First-principles data

Crystal & Space group & Case & Theory & Remark & Specific surface energy [J m⁻²] \\
\hline
MgSc5Ir4 & P4/mmm & (101) surface, 12.3 Å film & HSEsol & doubtful: it includes the strain energy of another functional's geometry & 2.2 \\
rhombohedral PbSnSSe(10-10) slab & R-3m & slab thickness = 3.6 Å & HSE06 & doubtful: it includes the strain energy of another functional's geometry & 0.3 \\
tetragonal Cu2AlBS4(100) slab & I-4 & slab thickness = 12.7 Å & LDA & doubtful: it includes the strain energy of another functional's geometry & 1.3 \\
hexagonal Ti3Co2Ga3(10-10) slab & P-62m & slab thickness = 5.7 Å & HSE06 & doubtful: it includes the strain energy of another functional's geometry & 2.5 \\
trigonal manganese antimonate(11-20) slab & P-31m & slab thickness = 5.2 Å & r²SCAN & doubtful: the cell's symmetry or starting geometry may have kept it from a lower structure & 1.5 \\
cubic IrRhZnSn(110) slab & F-43m & slab thickness = 8.8 Å & MACE-MPA-0 (machine-learned potential) & - & 1.2 \\
tetragonal Ta4Ru3Al(110) slab & P4/mmm & slab thickness = 4.2 Å & PET-OMAD-S (machine-learned potential) & - & 2.3 \\
orthorhombic MgNiSi(010) slab & Pnma & slab thickness = 7.9 Å & MACE-MPA-0 (machine-learned potential) & - & 1.3 \\
orthorhombic HfNiGe(010) slab & Pnma & slab thickness = 5.7 Å & HSE06 & doubtful: it includes the strain energy of another functional's geometry & 2.4 \\
Hg3S2Se & P3m1 & (11-20) surface, 6.3 Å film & PET-OMat-S+D3(BJ) (machine-learned potential) & - & 0.4 \\
monoclinic Zr2Ta3Ge4(010) slab & P2_1/c & slab thickness = 6.9 Å & r2SCAN+SOC & doubtful: it includes the strain energy of another functional's geometry & 2.3 \\
tetragonal Ti2Ir(100) slab & I4/mmm & slab thickness = 4.6 Å & PBEsol & - & 3.0 \\
orthorhombic dicobalt nitride(100) slab & Pnnm & slab thickness = 8.4 Å & WC & doubtful: it includes the strain energy of another functional's geometry & 3.1 \\
tetragonal Pd4Te(001) slab & P-42_1c & slab thickness = 11.5 Å & r2SCAN+SOC & doubtful: it includes the strain energy of another functional's geometry & 1.1 \\
tetragonal Mo2VO6(001) slab & P4_2/mnm & slab thickness = 16.6 Å & BEEF-vdW & doubtful: it includes the strain energy of another functional's geometry & 1.2 \\
Ti6GeSi2 & P-62m & (10-10) surface, 17.8 Å film & r²SCAN & - & 2.5 \\